Computed values

the reaction of the SiO2 model cluster Si(OSiH3)F2-OSiH3 with two molecules of HF in water that breaks the Si–O bond (3 additional explicit water molecules, 1 M preassociated etchant, associative pathway) was studied in r2SCAN-D4/SMD//B3LYP-D4 (remark: this method missed its lab check), where its Gibbs energy of the reactant complex relative to the separated reactants (25 °C) equals 30.2 kJ/mol, its Gibbs energy of the first transition state relative to the separated reactants (Si-F forms, 25 °C) equals 37.1 kJ/mol, its Gibbs energy of the first intermediate relative to the separated reactants (adduct, 25 °C) equals 24.1 kJ/mol, its Gibbs energy of the second intermediate relative to the separated reactants (adduct, 25 °C) equals 38.9 kJ/mol, its Gibbs energy of the third transition state relative to the separated reactants (Si-O breaks, 25 °C) equals 48.3 kJ/mol and its Gibbs energy of the product complex relative to the separated reactants (25 °C) equals 7.9 kJ/mol.
the reaction Ti(N(CH3)2)2(NH)* → Ti(HN(CH3)2)(N(CH3)2)N* on N/Ti-terminated TiN(100) was studied in RPBE//rev-vdW-DF2, where its activation barrier from the adsorbed reactant equals 1.50 eV.